Task: estimate the r2SCANh result for Hf4 Lu3 Nb3 O20 (No. 2).
Answer: heat of formation -3.58 eV/atom

Q: What does r²SCAN give for B1 Fe1 Mo1 (No. 62)?
A: The heat of formation is -0.33 eV/atom.

Q: What does optB86b-vdW give for SnCl2 (P3)?
A: The heat of formation is -1.21 eV/atom.
Measurements on SnCl2 (Pnma) find a formation enthalpy of -325.1 kJ/mol (298 K).

Task: estimate the r2SCAN+rVV10 result for Au1 Cl6 Cs2 In1 (No. 225).
Answer: heat of formation -1.60 eV/atom

Task: estimate the GGA-PBE result for rhombohedral barium titanate (No. 160).
Answer: heat of formation -3.10 eV/atom
In experiments on BaTiO3 (P4mm), the formation enthalpy is -1659.8 kJ/mol (298 K).

Task: estimate the r²SCAN result for Na1 O6 Re2 (No. 123).
Answer: heat of formation -1.84 eV/atom

Q: What does r2SCAN+U give for Tm2CoPa4O14 (C2/m)?
A: The heat of formation is -3.81 eV/atom.

Q: What does r²SCAN give for K1 N1 Zn1 (No. 63)?
A: The heat of formation is -0.07 eV/atom.

Q: What does r2SCAN+rVV10 give for gamma-cobalt orthosilicate?
A: The heat of formation is -1.93 eV/atom.
When Co2SiO4 (Pnma) is measured, the formation enthalpy is -336.2 kcal/mol (298 K).

Q: What does r2SCAN+rVV10 give for Ag1 Br6 Cs2 Na1 (No. 87)?
A: The heat of formation is -1.26 eV/atom.

Task: estimate the GGA-PBE result for AuUSe (P4/nmm).
Answer: heat of formation -0.69 eV/atom

Q: What does r²SCAN give for Na1 O6 Ta3 (No. 71)?
A: The heat of formation is -2.81 eV/atom.

Task: estimate the r²SCAN result for Ga1 Ni2 U1 (No. 194).
Answer: heat of formation -0.37 eV/atom

Task: estimate the r2SCAN+rVV10 result for K1 S2 Sb1 (No. 9).
Answer: heat of formation -0.84 eV/atom

Q: What does r²SCAN give for Ca3 In2 P4 (No. 58)?
A: The heat of formation is -1.02 eV/atom.

Q: What does r2SCAN+rVV10 give for As1 Cu1 Li2 (No. 216)?
A: The heat of formation is -0.54 eV/atom.

Q: What does r²SCAN give for Li3PS4 (I41)?
A: The heat of formation is -0.96 eV/atom.

Task: estimate the r²SCAN result for Au4Al (Im-3m).
Answer: heat of formation -0.03 eV/atom

Task: estimate the r²SCAN result for Au1 Fe3 Zr2 (No. 194).
Answer: heat of formation -0.22 eV/atom

Q: What does GGA-PBE give for F4 O2 Sr1 Tl2 (No. 68)?
A: The heat of formation is -2.08 eV/atom.

Task: estimate the r2SCAN+rVV10 result for LiOH·H2O (No. 8).
Answer: heat of formation -1.33 eV/atom
In the lab, LiOH(H2O) (C2/m) shows a formation enthalpy of -788 kJ/mol.

Task: estimate the GGA-PBE result for As1 Rb1 Sn1 (No. 186).
Answer: heat of formation -0.38 eV/atom

Q: What does r²SCAN give for P1 Pt1 Th1 (No. 109)?
A: The heat of formation is -1.49 eV/atom.

Q: What does r²SCAN give for C7 Hf6 Re2 (No. 164) (treated as non-magnetic)?
A: The heat of formation is -0.77 eV/atom.

Q: What does HSE give for ZnZr(BO3)2 (R-3)?
A: The heat of formation is -2.62 eV/atom.

Q: What does r2SCAN+U+rVV10 give for NiMn2VO6 (P1)?
A: The heat of formation is -1.97 eV/atom.

Task: estimate the r2SCAN+rVV10 result for N1 Na1 Sn1 (No. 186).
Answer: heat of formation -0.23 eV/atom

Task: estimate the r²SCAN result for I4 Mn1 Na1 Tl1 (No. 82).
Answer: heat of formation -0.92 eV/atom

Task: estimate the rev-vdW-DF2 result for HgI2 (Cmc21).
Answer: heat of formation -0.24 eV/atom
As measured, HgI2 (Cmc21) has a formation enthalpy of -102.9 kJ/mol, or -0.3555 eV/atom (yellow, 298 K).

Q: What does r2SCAN+U give for Fe1 O4 Rb1 Si1 (No. 8)?
A: The heat of formation is -2.40 eV/atom.

Q: What does r2SCAN+rVV10 give for (PH4)(PHF2)2(PO2F2) (C2)?
A: The heat of formation is -1.43 eV/atom.

Q: What does GGA-PBE give for Pb1 Sc3 (No. 221)?
A: The heat of formation is -0.28 eV/atom.